quartz-type GeO$_{2}$, hydrogen interstitial defect complexed with a hydrogen interstitial defect, q = 0, point group C2
functional: HSE06 at r2SCAN's lattice
bond length H-H (at the defect): 0.738 Å

rhombohedral perovskite LaAlO$_{3}$, hydrogen interstitial defect complexed with a hydrogen interstitial defect, q = 0, point group C$_{i}$
functional: HSE06 at r2SCAN's lattice
bond length H-H (at the defect): 0.756 Å